compound  system  theory  remark  quadrupole coupling C_Q of ¹⁷O [MHz]
amorphous InGaZnO4 of low density (4.75 g/cm³)  O atom (bonded to 1 In, 1 Ga and 1 Zn; 3.79 Å from the defect) at interstitial H (charge -1; as a hydroxyl; nearest metals In at 2.6 Å, Zn at 2.7 Å, In at 2.7 Å, Ga at 3.0 Å and Ga at 3.1 Å)  LAK on r2SCAN geometries  such values missed their lab check; a learned potential made the glass; metals trap two of the electrons, and in HSE06 such forms are almost never as stable as charge +1  4.51